| Compound | System | Functional | Remark | Result |
|---|---|---|---|---|
| bare W(110) | HfCl4 adsorbed on a full inhibitor layer of trimethylamine (bound by NMe3 → C3H8N* + ½ H2; 3.4 per nm²), less one molecule per cell,, 1.48 nm² cell | transition-state theory on rev-vdW-DF2//r2SCAN+rVV10 | not checked against measurements; with estimated vibrations | activation energy of non-dissociative desorption at 250 °C (Arrhenius) 0.37 eV; log10 of the molecular desorption rate constant in s⁻¹ at 150 °C 12.1; log10 of the molecular desorption rate constant in s⁻¹ at 250 °C 12.9 |
| nitrogen incorporated in place of oxygen in the amorphous In2O3 network | in place of an O atom that was bonded to four In atoms at 2.15, 2.17, 2.20 and 2.33 Å | HISS | a learned potential made the glass; not checked against measurements, and a related check on crystals missed; a single hole may be bound too weakly; one site in one model | (0/+) charge transition level below the CBM 1.21 eV; (-/0) charge transition level below the CBM 0.85 eV; (0/+) charge transition level above the VBM 1.63 eV; (-/0) charge transition level above the VBM 1.99 eV |